DFT results

double perovskite Y2NiMnO6; r2SCAN+U; bulk modulus B: 194 GPa
VCo2Cu (Fm-3m); DFT (r2SCAN); volume: 11.4 A^3/atom
Nb3Te (Pm-3n); DFT (r2SCAN); formation enthalpy: -0.23 eV per atom
Y5TaN6 (C2/m); DFT (r2SCAN); magnetic moment per atom: 0.00 μ_B/atom